Calculated properties

HISS + transition-state theory with r²SCAN prefactors run on substitutional hydrogen on an oxygen site, H_O, in amorphous indium tin zinc oxide (In:Sn:Zn = 4:1:1), site mean (remark: a learned potential made the glass; not checked against measurements; in r2SCAN it would probably ionise first at some sites) finished: log10 of the rate in Hz at 100 °C for the lowest-barrier hop that takes H off a metal and into a hydroxyl, charge +1 = -1.5, log10 of the rate in Hz at 250 °C for the lowest-barrier hop that takes H off a metal and into a hydroxyl, charge +1 = 2.7, log10 of the rate in Hz at 400 °C for the lowest-barrier hop that takes H off a metal and into a hydroxyl, charge +1 = 5.1
ωB97M-V/SMD//B3LYP-D4 with no outer waters and a literature proton hydration energy run on dissociation of aqueous [Cr(C6H5O2)(H2O)4]²⁺ into [Cr(C6H4O2)(H2O)4]⁺ and H⁺, ligand, in any protonation state: catecholate (remark: this method missed its lab check; the method's mean absolute error on like measurements is 4.1 log units) finished: pK_a at 25 °C = -6.9, standard-state reaction Gibbs free energy (25 °C) = -39.6 kJ mol⁻¹
DFT (PBEsol) run on 1T-PtSe2-monolayer-supported Sn4 cluster, unreacted with the surface (remark: the same calculation in r2SCAN+rVV10 missed its lab check) finished: flat-lying to heaped or upright conversion energy = 0.16 eV
one-shot HSE06 on r²SCAN+rVV10 orbitals and geometries run on vacuum-separated Hf0.5Zr0.5O2 (101) slab containing 6 cation planes and constructed from the tetragonal structure (space group P42/nmc), indexed on a 3.6 × 3.6 × 5.2 Å cell, Hf and Zr in alternate planes, with 2 H2O taken up on each face, doped with 2 Gd for Hf and 1 O vacancy per 45 Å² cell, dopants in the outermost cation layer at the face with the higher vacuum level before doping (remark: the same calculation in r2SCAN+rVV10 missed its lab check) finished: E_seg relative to the slab center (negative favors segregation) = -0.322 eV per Gd
r²SCAN+rVV10 run on enolic hexafluoroacetylacetone on pristine titanium(0001), coverage 0.84 per nm², reacted: split into C5HO2F4 (on Ti), 2 × F (on Ti) and H (on Ti), 1 O-H and 2 C-F bonds opened (remark: this method missed its lab check; the slab's magnetism is unchecked; the slab's magnetism is probably much exaggerated; other products may be lower) finished: adsorption energy of the reacted state relative to the gas-phase molecule (negative if exothermic) = -11.05 eV
r²SCAN ΔSCF on HSE06 geometries run on amorphous Al2O3 film on bixbyite-phase In2O3(001), O atom (bonded to 4 Al at 1.85 to 2.11 Å; 4.6 Å from the defect's centre; 5.1 Å into the amorphous Al2O3 from the interface) at an O vacancy (charge 0; 1.9 Å into the amorphous Al2O3 from the interface) in a stack (remark: atoms' shifts narrowly missed their lab check; one small model of the interface) finished: O 1s core-level shift relative to the same atom in the defect-free structure = 0.90 eV
r²SCAN+rVV10//rev-vdW-DF2 run on adsorbed oxygen atom on an iridium (211) surface already carrying 1.6 cyclopentadienyl ligands per square nanometer, surface cell area 1.82 nm² (remark: the same calculation in rev-vdW-DF2 missed its lab check on clean surfaces; the clean surface's cell may differ in width) finished: weakening of adsorption relative to the clean surface (positive if weaker) = 0.04 eV
r2SCAN meta-GGA run on amorphous In-Ga-Zn oxide (In:Ga:Zn = 10:1:1), In atom (bonded to 5 O; to 6 O without the defect; 3.82 Å from the defect) at interstitial H (charge +1; as a hydroxyl; nearest metals Zn at 2.5 Å, In at 2.8 Å, In at 2.9 Å, In at 3.0 Å and In at 3.0 Å) (remark: such values missed their lab check, which had only other elements; a learned potential made the glass; the structure isn't a minimum in HSE06; includes a lasting rearrangement of the glass; the sign means little, as η is near 1) finished: ¹¹⁵In NMR quadrupolar coupling parameter C_Q = -267 MHz, electric-field-gradient (EFG) asymmetry η = 0.92
binary-encounter-Bethe (BEB) theory on G0W0 levels//ωB97X-D3(BJ) run on gaseous NiF(acac), name: (acetylacetonato)fluoronickel (remark: not checked against measurements) finished: Maxwellian EII rate coefficient at kT_e = 2 eV = 3e-16 m³/s, Maxwellian EII rate coefficient at kT_e = 3 eV = 2.6e-15 m³/s, Maxwellian EII rate coefficient at kT_e = 5 eV = 1.9e-14 m³/s, Maxwellian EII rate coefficient at kT_e = 10 eV = 1.1e-13 m³/s
r²SCAN ΔSCF on r²SCAN+rVV10 geometries run on OH-terminated m-HfO2(-111) (terminal OH: 2.3 nm⁻², bridging OH: 2.3 nm⁻²), F atom (bonded to S; 2.4 Å above the adsorbate-free surface's top heavy atom; one of 2 alike) of intact adsorbed SF4, θ = 0.76 nm⁻² (remark: its lab check passed, but had no case like this; partly dissociated, with a bond stretched by over 18%; at best metastable, as a reacted form is lower) finished: F 1s BE (vs. E_vac of the adsorbate-free surface, one-point calibration to experiment) = 692.92 eV
r²SCAN-D4/SMD//B3LYP-D4 run on the aqueous oxidation of the Si-Si bond of SiH2(OH)-SiH3 (a cluster model of silicon) by H2O2 with HCl, 3 further explicit waters, etchant at 1 mol/L, its parts already together, multistep oxidation (remark: this method missed its lab check; in ωB97M-V/SMD it lies below a neighboring minimum, so is no barrier from that side) finished: Gibbs energy ΔG of transition state 2 (transfer of hydrogen) relative to the infinitely separated reactants at 25 °C = 35.4 kJ mol⁻¹
rev-vdW-DF2 run on (0001) face of beta-Si3N4 carrying 6.0 NH2 sites and 6.0 NH sites per nm², band of the N-H stretch of weakly hydrogen-bonded NH bonded to two Si (mixed with the antisymmetric N-H stretch of weakly hydrogen-bonded NH2 bonded to Hf and Si; one mode per cell) at the reacting site after the step N-H* + Hf(NMe2)4 → N-Hf(NMe2)3* + HNMe2, cell area 1.5 nm² (remark: the product may have lower forms) finished: mean bond distance of the stretching bonds = 1.022 Å
LAK ΔSCF on r²SCAN geometries run on amorphous indium gallium oxide with an atomic In:Ga ratio of 1:5, Ga atom (with a share of the trapped electrons; neighbours O at 1.87, 1.89 and 1.91 Å; nearest metal In at 2.74 Å; 1.62 Å from the defect) at an O vacancy (charge 0; the missing O was bonded to 1 In and 2 Ga; nearest metals Ga at 1.6 Å, Ga at 2.1 Å, In at 2.2 Å, Ga at 3.0 Å and Ga at 3.3 Å) (remark: not checked against measurements; a learned potential made the glass) finished: Ga 2p binding energy relative to the average for gallium in the defect-free film = -0.37 eV
transition-state theory on r²SCAN+rVV10 run on magnesium adatom on silver (111) (remark: this method missed its lab check on barriers; only a scale, as the barrier is under 3 kT) finished: hop frequency per pathway in the easiest direction at 25 °C = 4.4e+11 s⁻¹, hop frequency per pathway in the easiest direction at 100 °C = 6e+11 s⁻¹, hop frequency per pathway in the easiest direction at 250 °C = 8.5e+11 s⁻¹, hop frequency per pathway in the easiest direction at 400 °C = 1e+12 s⁻¹
r²SCAN+rVV10 run on orthorhombic Pca2_1 HfO2 with Y and Ge on 12.5% and 6.25% of the cation sites and compensating V_O on 3.12% of the O sites, stress-free, one Hf26Y4Ge2O62 SQS, monodomain, 1 = long axis, 3 = polarization direction with fluorite as the nonpolar reference (remark: not checked against measurements; functionals disagree widely) finished: piezo coefficient d33 = -2.2 pm/V, d33,f of a substrate-clamped film along the c axis = -2.97 pm/V
r²SCAN+rVV10//rev-vdW-DF2 run on Mo(N(CH3)2)4 coadsorbed with 14.3 Al per nm² on Mo(110), surface cell area 1.75 nm² (remark: the same calculation in rev-vdW-DF2 missed its lab check on clean surfaces) finished: energy of adsorption (negative = exothermic) = -1.09 eV
HSE06 on r²SCAN geometries run on In-Ga-Zn oxide (amorphous, 5:1:6 metal atomic ratio), In atom (bonded to 5 O; to 6 O without the defect; 2.58 Å from the defect) at an O vacancy (charge +2; the missing O was bonded to 2 In and 2 Zn; nearest metals Zn at 2.1 Å, In at 2.2 Å, In at 2.6 Å, Zn at 2.8 Å and Zn at 3.1 Å) (remark: such values missed their lab check, which had only other elements; a learned potential made the glass) finished: ¹¹⁵In NMR quadrupolar coupling parameter C_Q = 246 MHz
harmonic transition-state theory on r²SCAN+rVV10//rev-vdW-DF2 run on CHOH* dissociation to COH* + H* over Si-terminated HfSi(210) (lattice constants b < c < a) (remark: the same calculation in rev-vdW-DF2 missed its lab check on barriers) finished: lg(k_fwd/s⁻¹) at 200 °C = 1.1, lg(k_fwd/s⁻¹) at 300 °C = 3.2, lg(k_fwd/s⁻¹) at 400 °C = 4.7, 300 °C reverse rate constant per site at unit coverages, log10(k/s⁻¹) = 6.8
PBEsol on r²SCAN+rVV10 geometries run on slab of Pca2_1 Hf0.5Zr0.5O2(111) in contact on both sides with the (111) surface of short-circuited iridium electrodes, 6 cation planes thick, ordered alloy, fcc Ir strained to fit the film, abrupt single-domain model, polarization counted from cubic fluorite, with 1 O removed for each outermost cation at its top interface, polarized toward the top interface (remark: not checked against measurements) finished: electron barrier shift ΔΦe at the upper interface (nonstoichiometric minus stoichiometric) = -0.82 eV
LAK on r²SCAN geometries run on amorphous In-Zn oxide (In:Zn = 5:1), O atom (bonded to 3 In and 1 Zn; 3.57 Å from the defect) at interstitial H (charge +1; as a hydroxyl; nearest metals In at 2.6 Å, In at 2.8 Å, In at 2.9 Å, In at 2.9 Å and In at 3.1 Å) (remark: such values missed their lab check; a learned potential made the glass) finished: ¹⁷O quadrupolar coupling constant C_Q = -2.25 MHz
ωB97X-D3(BJ) run on SiH(CH3)3 + PH3 → CH3Si(CH3)2PH2 + H2 TS (protolysis, gas phase), S = 0 pathway finished: imaginary frequency magnitude = 1581 cm^-1, length of the additional H-P bond between the two reactants = 2.13 Å, Mayer bond order (MBO) of the additional H–P bond linking the reactants = 0.18, Hirshfeld charge of the first reactant fragment = -0.10 e
rev-vdW-DF2 run on decomposition of SiF3CH3* into SiF2CH3* and F* over the Mo/Si-terminated (110) facet of MoSi2 in its tetragonal phase (remark: not checked against measurements) finished: reaction energy for separately adsorbed reactants and products = -0.06 eV
rev-vdW-DF2 run on α-cristobalite SiO2(101) slab bearing 4.9 single silanols (≡Si-OH) per square nanometer of surface, band of the O-H stretch of hydrogen-bonded OH bonded to Si (one mode per cell) at the reacting site before the step O-HfCl(OH)2* + H2O → O-Hf(OH)3* + HCl (earlier: HfCl4 binds at O-H and loses Cl as HCl, then H2O replaces the grafted group's Cl with OH, releasing HCl (twice)), cell area 1.6 nm² finished: mean bond distance of the stretching bonds = 0.993 Å
HSE06-D3(BJ)//r²SCAN+rVV10 run on adsorbate-free GaAs(110), etch step *GaBr + Br2(g) → *GaBr-Br + Br (on 1 As), where Br is shared with Ga (Br2 splitting its Br-Br bond; once the site has reacted with 1 Br2), 1.35 nm² surface cell (remark: its k-points omit Γ, so the gap may be too wide; the molecule first splits at other atoms; the saddle covers only a later part of the step) finished: calculated thin-slab band gap including surface states at the transition state = 1.90 eV